1. 4H-silicon carbide, C-on-Si antisite adjacent to a Si vacancy, 4H polytype, charge -1, Cs symmetry, local vibrational mode: the 3rd highest of 3, mostly of atoms other than the defect's C, in a phonon gap: r2SCAN meta-GGA (remark: its lab check passed, but had no case like this; the ground state's spin is unsure) ¹²C→¹³C isotope shift of the harmonic frequency for the defect's C atom -0.5 cm⁻¹
2. isolated Cd⁰–Sb⁰ atom pair, lowest electronic state found, relative to the separate atoms: scalar-relativistic CCSD(T) (remark: not checked against measurements) V(r = 1.5 Å) 32.60 eV, V(r = 1.6 Å) 21.53 eV, V(r = 1.8 Å) 9.425 eV, V(r = 2 Å) 4.046 eV, V(r = 2.2 Å) 1.701 eV, V(r = 2.4 Å) 0.782 eV
3. one Sn atom on free-standing graphene with a six-atom hole (one ring) whose 6 rim atoms each carry one F, where it lands: r²SCAN+rVV10 q_Bader(Sn) 0.85 e, Hirshfeld magnetic moment of Sn 0.00 μ_B, net magnetic moment (spin) 0 μ_B, d_min(Sn–C) 2.20 Å
4. gaseous TaMe3, name: trimethyltantalum: ωB97M-V//ωB97X-D3(BJ) (remark: not checked against measurements; a ground state's spin is unsure; spin-contaminated) ionisation energy (vertical) 6.45 eV, adiabatic ionisation energy 6.21 eV, vertical EA 0.00 eV, EA_adiab 0.22 eV
5. w-aluminum nitride, C incorporated on the N sublattice adjacent to an Al vacancy, charge -1, spin 1/2, about Cs symmetry, nucleus: Al with 4 N at 1.87 to 1.89 Å, 1.87 Å from the atom with the most spin, mean of 2 alike: HSE06 hybrid DFT (remark: this charge is never the stable one; the isotropic part lacks core polarization) aluminum-27 A-tensor principal value closest to zero -26.1 MHz, intermediate-magnitude principal component of A(²⁷Al) -29.6 MHz, aluminum-27 A-tensor principal value with the largest magnitude -30.3 MHz
6. amorphous InGaZnO_x (In/Ga/Zn molar ratio 3/1/2), Ga atom (bonded to 6 O; 3.53 Å from the defect) at interstitial H (charge -1; as H on metal; nearest metals Zn at 1.7 Å, Ga at 1.8 Å, In at 2.6 Å, Ga at 3.2 Å and Zn at 3.2 Å): r2SCAN meta-GGA (remark: such values missed their lab check; a learned potential made the glass; usually not the lowest form at this charge; the sign means little, as η is near 1) quadrupole interaction constant C_Q of the ⁷¹Ga nucleus 7.0 MHz, electric field gradient asymmetry parameter 0.97
7. α-cristobalite SiO2 cut along the (101) plane and hydroxylated to 4.9 Q³ Si–OH groups per nm², etch step (*O)3SiH + HCl(g) → (*O)3SiCl + H2(g) (HCl replacing H), 1.63 nm² cell: rev-vdW-DF2//r²SCAN+rVV10 (remark: not checked against measurements) adsorption energy E_ads before reaction (negative = exothermic) -0.47 eV, ΣE(isolated products) − ΣE(isolated reactants) -0.87 eV, ΔE_rxn from isolated reactants to adsorbed products (before desorption) -0.94 eV, energy required to desorb the volatile reaction product 0.07 eV
8. second transition state in the aqueous cleavage of the Si-O bond of SiF2-O in the ring SiF2O(SiH2O) (a cluster model of strained SiO2) by F⁻, 3 further explicit waters, etchant at 1 mol/L, associative path; at this point: Si-O breaks: ωB97M-V/SMD//B3LYP-D4 Si(central)–O(leaving) Wiberg index 0.20, IAO net charge q(Si) of the central atom 2.06 e, net atomic charge of the leaving O from IAO population analysis -1.04 e
9. electron-impact fragmentation of Si(NCO)4 gas into the positive ion Si(NCO)3⁺ and the negative ion NCO⁻: r²SCAN-D4//ωB97X-D3(BJ) (remark: not checked against measurements) thermodynamic energy threshold E_thr at 0 K 9.12 eV
10. reaction in which HF cleaves the Ge–N bond of Ge(OH)3-NH2, a model fragment of an oxidised germanium nitride surface, in an aqueous medium, 3 further explicit waters, etchant at 1 mol/L, associative path: B3LYP-D4/C-PCM (remark: this method missed its lab check; a structure keeps a stray imaginary mode) Gibbs free energy rise ΔG (25 °C, between the two barrier-defining points of ωB97M-V) 36.5 kJ/mol
11. a free-standing (101) film of 5 cation layers cut from tetragonal (P42/nmc) HfO2, indexed on a 3.6 × 3.6 × 5.2 Å cell, with 3 H2O taken up on each face per 45 Å² cell: r²SCAN+rVV10 (remark: the same calculation in HSE06 missed its lab check; it may have no barrier to the lower form; sensitive to the arrangement of H; only metastable; the k-mesh can miss a band edge) ionisation energy I from bulk Ev (mean of top and bottom faces) 6.42 eV
12. NH2/H-terminated Si(100)-(2×1) (one of each per dimer, all NH2 on the same side of the dimer row), band of the symmetric N-H stretch of weakly hydrogen-bonded NH2 bonded to Si (one mode per cell) at the reacting site after the step N-H* + MoO2Cl2 → N-MoO2Cl* + HCl, 1.2 nm² cell: GGA-PBEsol (remark: not checked against measurements; the product may have lower forms; rough, from few k-points) total in-plane IR intensity per cell (both components added) 270 km/mol
13. TaCl5* + AlH2* -> TaCl4* + AlH2Cl* on Al-terminated Al3Ta (110): RPBE//rev-vdW-DF2 activation energy Ea (reference: reactants adsorbed separately) 0.13 eV
14. amorphous InGaZnO_x (In/Ga/Zn molar ratio 1/2/1), Ga atom (bonded to 5 O; to 4 O without the defect; 3.28 Å from the defect) at an O vacancy holding one H (charge +1; as H on metal; the missing O was bonded to 3 Ga; nearest metals Ga at 1.7 Å, Ga at 2.7 Å, Zn at 3.2 Å, Ga at 3.3 Å and Zn at 3.5 Å): r2SCAN meta-GGA (remark: such values missed their lab check; a learned potential made the glass) quadrupole interaction constant C_Q of the ⁷¹Ga nucleus 22.1 MHz, electric field gradient asymmetry parameter 0.22
15. thermal ALD of CoAl on Al/Co-terminated CoAl(110) from Co(iPr-dad)2, then Al(N(CH3)2)3, then H2, doses: 10 Pa for 2 s then 100 Pa for 10 s then 100 Pa for 10 s, with 5 s purges, iPr-dad: 1,4-diisopropyl-1,4-diazabutadiene: a mean-field microkinetic model on RPBE//rev-vdW-DF2 (worse than guessing on published processes) (remark: this model missed its lab check; the model has no sink for the precursor's carbon, so any that stays limits growth; no growth of CoAl, with solid AlN favoured; that may be false, as this functional puts deposition too far uphill) net Al loading per cycle at T = 100 °C 0.00 atoms/nm², net Co loading per cycle at T = 100 °C 0.00 atoms/nm², net Al loading per cycle at T = 200 °C 0.00 atoms/nm², net Co loading per cycle at T = 200 °C 0.00 atoms/nm², net Al loading per cycle at T = 300 °C 0.00 atoms/nm², net Co loading per cycle at T = 300 °C 0.00 atoms/nm²
16. orthorhombic NiP3Si2 in Imm2, r2SCAN structure, axes a < c < b: r²SCAN + Boltzmann transport with a constant relaxation time (remark: this method missed its lab check on Hall coefficients for a constant mean free path; so anisotropic that a polycrystal's value can lie far from the mean) ordinary low-field Hall coefficient RH for B ∥ a at 295 K (negative for electrons) 35.4 ×10⁻¹⁰ m³/C, weak-field ordinary Hall coefficient at 295 K with the magnetic field along the b axis 5.04 ×10⁻¹⁰ m³/C, RH (ordinary, B → 0, B ∥ c, T = 295 K, negative if electron-like) 5.77 ×10⁻¹⁰ m³/C, directional mean of the ordinary Hall coefficient for ωcτ ≪ 1 at 295 K (RH < 0 for electrons) 15.4 ×10⁻¹⁰ m³/C
17. Ti(OiPr)4 adsorbed on hydroxylated α-Al2O3(0001), with 15.3 bridging OH per nm², coverage 0.73 per nm², intact: r²SCAN+rVV10 (remark: not checked against measurements) adsorption energy, negative when adsorption is favourable -1.68 eV
18. bare tungsten(110), reaction MoF6 → MoF5* + F* at a full inhibitor layer of pyridine (bound by pyridine → C5H4N* + ½ H2; 4.7 per nm²), 1.48 nm² cell: rev-vdW-DF2//r²SCAN+rVV10 (remark: not checked against measurements; from a constrained structure, not a true saddle; other bonds change too; the inhibitors move aside, over an unknown barrier; the top may be a constrained point on the way into the layer) ETS relative to the separated reactants -0.22 eV, ΔETS, inhibited minus uninhibited surface, each at its best site 2.39 eV
19. reaction Ir(EtCp)(cod)* + H* → Ir(cod)* + EtCpH* on Ir(111), EtCpH: 1-ethylcyclopentadiene, cod: 1,5-cyclooctadiene: harmonic transition-state theory on optB88-vdW//rev-vdW-DF2 (remark: the same calculation in rev-vdW-DF2 missed its lab check on barriers; the path may rise further; only an estimate, as no saddle converged) log10 of the forward rate coefficient in s⁻¹ per surface site at 200 °C, for unit coverages of the reactants 2.7, log10 of the forward rate coefficient in s⁻¹ per surface site at 300 °C, for unit coverages of the reactants 4.2, log10 of the forward rate coefficient in s⁻¹ per surface site at 400 °C, for unit coverages of the reactants 5.3, log10 of the reverse rate coefficient in s⁻¹ per surface site at 300 °C, for unit coverages of the reacting species -15.2
20. the reaction Mo(CH2CHCH2)Cp(CO)2* + O* → Mo(cyclo[CCHCHCHCH])(CH2CHCH2)(CO)2* + OH* on Mo(110): RPBE//rev-vdW-DF2 (remark: this method puts whole depositions too far uphill) ΔE of reaction with adsorbates at infinite separation 0.50 eV
21. gas-phase dissociative ionization e⁻ + SiCpH2 → SiH2 + Cp⁺ + 2 e⁻: ωB97M-V//ωB97X-D3(BJ) (remark: not checked against measurements) thermodynamic energy threshold E_thr at 0 K 10.21 eV
22. CH3F adsorbed on Ni-terminated δ-Ni2Si(100) (axes b < a < c): detailed balance with unit sticking on r²SCAN+rVV10//rev-vdW-DF2 (remark: the same calculation in rev-vdW-DF2 missed its lab check on binding energies) log₁₀ of the desorption rate coefficient in s⁻¹ at 200 °C 10.0, log₁₀ of the desorption rate coefficient in s⁻¹ at 300 °C 10.7, log₁₀ of the desorption rate coefficient in s⁻¹ at 400 °C 11.2
23. pristine CoSi2(111) terminated by a complete Si–Co–Si triple layer, O atom (bonded to H and C) of intact adsorbed acetic acid, coverage 0.91 per nm²: r²SCAN ΔSCF on r²SCAN+rVV10 geometries (remark: its lab check passed, but had no case like this; at best metastable, as a reacted form is lower) O 1s core-electron binding energy (CEBE) from EF on a scale anchored to one measured line 533.43 eV
24. alpha-germanium, substitutional Cr atom, charge -1, 3 unpaired electrons, no free-carrier scattering, 1e20 defects/cm³: PBEsol (partly with r²SCAN force constants) + T-matrix and Boltzmann transport (remark: the same calculation in r2SCAN missed its lab check on dopants that give free carriers; leaves out scattering by the defect's spin or reorientation; from a small supercell, whose images affect the defect strongly; the host's gap nearly or wholly closes in this functional) mean phonon scattering rate at 0.5 THz due solely to defect-induced IFC changes 1.5 ns⁻¹, mean phonon scattering rate at 1 THz due solely to defect-induced IFC changes 350 ns⁻¹, mean phonon scattering rate at 1.5 THz due solely to defect-induced IFC changes 52 ns⁻¹, mean phonon scattering rate at 2 THz due solely to defect-induced IFC changes 89 ns⁻¹, mean phonon scattering rate at 3 THz due solely to defect-induced IFC changes 70 ns⁻¹, mean phonon scattering rate at 4 THz due solely to defect-induced IFC changes 6.8 ns⁻¹
25. amorphous InGaZnO_x (In/Ga/Zn molar ratio 1/1/2), Zn atom (neighbours O at 1.89, 1.92 and 1.94 Å; H at 1.75 Å; nearest metal Ga at 2.92 Å; 1.75 Å from the defect) at an O vacancy holding one H (charge +1; as H on metal; the missing O was bonded to 2 In and 2 Zn; nearest metals Zn at 1.9 Å, In at 2.1 Å, In at 2.5 Å, Zn at 3.0 Å and Ga at 3.4 Å): r2SCAN meta-GGA (remark: not checked against measurements; a learned potential made the glass; without the cell's charged background, about 0.2 eV higher per unit of positive charge; with the core hole its sign may differ) initial-state contribution to the Zn 1s binding energy shift from the average over Zn atoms in the defect-free film 0.19 eV, initial-state chemical shift of the Zn 1s XPS binding energy from the same atom's defect-free value 0.79 eV
26. orthorhombic InLi2 in Cmcm, r2SCAN structure, axes c < a < b: LAK specific Sharvin conductance, (001) plane 0.566 ×10¹⁵ S/m², specific Sharvin conductance, (100) plane 0.477 ×10¹⁵ S/m², specific Sharvin conductance, (010) plane 0.374 ×10¹⁵ S/m², specific Sharvin conductance, (110) plane 0.472 ×10¹⁵ S/m², specific Sharvin conductance, (101) plane 0.514 ×10¹⁵ S/m², specific Sharvin conductance, (011) plane 0.560 ×10¹⁵ S/m²
27. an interstitial N2 molecule in amorphous In-Ga oxide (In:Ga = 1:1), at a site beside a void where it rests at charge 0 as an N2 molecule, with N bonded to no metal, and N bonded to no metal, Fermi level at the conduction band minimum, against N2 gas: HSE06 hybrid DFT (remark: a learned potential made the glass; not checked against measurements; without dispersion; one site in one model) charged-state formation energy (q = 0) 1.19 eV
28. gaseous BHBr, name: bromohydridoboron: r²SCAN-D4//ωB97X-D3(BJ) adiabatic ionisation energy 7.65 eV
29. SiF4 on a distorted clean cubic TaN(100) surface, coverage 0.65 per nm², intact: r²SCAN+rVV10 (remark: partly dissociated, with a bond stretched by over 18%; the thin slab distorts; the surface is metastable, as it has a lower form) min. d(Si–Ta), adsorbate Si to surface Ta 2.69 Å, min. d(F–Ta), adsorbate F to surface Ta 2.10 Å, min. d(Si–N), adsorbate Si to surface N 2.20 Å, largest Si-F bond length change, adsorbed minus free molecule 0.288 Å
30. CH3CCHC(CH2)O adsorbed on Co/Si-terminated CoSi(100): RPBE//rev-vdW-DF2 (remark: the same calculation in rev-vdW-DF2 missed its lab check) formation energy relative to CH4(g), H2O(g) and H2(g) 6.50 eV
31. one gallium atom on an unsupported 1H-phase MoSe2 monolayer with one selenium vacancy on the upper side, at the transition state for passing through: r²SCAN+rVV10 z (mid-plane of the sheet = 0) -0.44 Å, q_Bader(Ga) 0.24 e, Hirshfeld magnetic moment of Ga 0.01 μ_B, net magnetic moment (spin) 1 μ_B, d_min(Ga–Se) 2.28 Å, d_min(Ga–Mo) 2.30 Å
32. bare monoclinic WO3(001), etch step HCl(g) → Cl (on 1 W) + H (on 1 O) (HCl splitting its H-Cl bond, starting over W and O), 1.08 nm² cell: transition-state theory on ωB97M-V//r²SCAN+rVV10 (remark: not checked against measurements) log10 of the reaction rate per free site (s⁻¹) from the gas at 1 Torr and 600 °C 4.2, log10(k/s⁻¹) from the adsorbed state at 25 °C 10.6, log10(k/s⁻¹) from the adsorbed state at 250 °C 11.3, log10(k/s⁻¹) from the adsorbed state at 600 °C 11.7